RPBE//r²SCAN+rVV10 predicts that the etch step (*Si)3Si(CH3) + H2O(g) → (*Si)2Si(CH3)(OH) + *SiH (H2O breaking the Si-Si back bond) on Si(111):H (1 H per top Si) (1.15 nm² cell) (remark: not checked against measurements) has an adsorption energy ΔE_ads of the unreacted species (more negative = more strongly bound) of 0.03 eV and a reaction energy ΔE_r (product relative to isolated reactants) of 0.86 eV. HSE06-D3(BJ)//r²SCAN+rVV10 with a CCSD(T) cluster correction gives the etch step (*O)2SiF2 + HF(g) → (*O)SiF3 + *OH (HF breaking the Si-O back bond, with a neighbouring group of the surface as the proton's relay; once the site has reacted with 1 HF) on α-cristobalite SiO₂(101) with a surface NH₂ density of 4.9 nm⁻² (1.63 nm² cell) (remark: not checked against measurements; the surface is metastable, as it has a lower form) an adsorption energy ΔE_ads of the unreacted species (more negative = more strongly bound) of -0.53 eV and a reaction energy ΔE_r (product relative to isolated reactants) of -0.42 eV.